PET-MAD-S 1.6+D3(BJ) (machine-learned potential) predicts that a (010)-oriented surface of S1 Se1 Te1 Zn3 (Cm) (film thickness 6.1 Å) has a γ_surf of 0.6 J/m2.
MACE-MPA-0 (machine-learned potential) gives the (100) surface of YCuCoP2 (I-4m2) (7.7 Å film) a γ_surf of 1.3 J/m2.
vdW-DF-cx gives a (001)-oriented surface of B20 nickel monosilicide (film thickness 6.8 Å) (remark: doubtful: it includes the strain energy of another functional's geometry) a γ_surf of 1.4 J/m2.
PBEsol gives a (100)-oriented surface of sodium zinc antimonide (P4/nmm) (film thickness 4.4 Å) a γ_surf of 0.4 J/m2.
PBEsol predicts that a (010)-oriented surface of Cu1 Ga1 S1 Se1 (Cc) (film thickness 7.7 Å) has a γ_surf of 0.5 J/m2.
revPBE predicts that the (001) surface of Ti (Fm-3m) (18.3 Å film) has a γ_surf of 1.5 J/m2. When Ti (phase not stated) is measured, the mean surface energy is 1.69 J/m² (at the melting point).
PBE gives the (001) surface of rutile SnO2 (P42/mnm) (8.1 Å film) a γ_surf of 1.8 J/m2.
r2SCAN gives the (001) surface of α-cristobalite-like CO2 (P41212) (4.2 Å film) (remark: doubtful: it includes the strain energy of another functional's geometry) a γ_surf of -0.4 J/m2.
LDA gives a (010)-oriented surface of Pd1 Pt1 Si2 (Pmn2_1) (film thickness 11.1 Å) a γ_surf of 1.9 J/m2.
LDA predicts that a (0001)-oriented surface of layered hexagonal aluminium nitride (P6_3/mmc) (film thickness 6.3 Å) (remark: doubtful: it includes the strain energy of another functional's geometry) has a γ_surf of 1.2 J/m2.
PBE predicts that the (010) surface of C54 TiSi2 (Fddd) (4.1 Å film) (remark: doubtful: it includes the strain energy of another functional's geometry) has a γ_surf of 1.9 J/m2.
PET-OMat-S (machine-learned potential) gives a (110)-oriented surface of N2 Nb1 V1 (Cmc2_1) (film thickness 11.8 Å) a γ_surf of 2.6 J/m2.